Simulation summary

PET-OMat-S (machine-learned potential) run on LiNbPtCd (F-43m) (remark: without LO-TO splitting) finished: highest optical phonon frequency at Γ = 371 cm^-1
SevenNet-0 (machine-learned potential) run on Hg3Pb2Se5 (R3m) finished: formation energy = -0.30 eV/atom
vdW-DF-cx run on MnFe2Ge (Fm-3m, no. 225) finished: formation energy = -0.16 eV/atom
PBEsol run on WRuAl2 (I4/mmm, no. 139) finished: lowest optical phonon frequency at Γ (imaginary shown as negative) = 106.5 cm^-1